DFT results

With HSE06, we obtain for MnGe3O8 (Cmmm) (temperature: 300) a 4-phonon scattering normalised by total scattering for heat-transporting modes at 300 K (phonon Boltzmann equation, HSE06 hybrid DFT) of 2.4 % and a phonon mean free path at 50% cumulative lattice thermal conductivity at 300 K (BTE, HSE06) of 77.9 nm.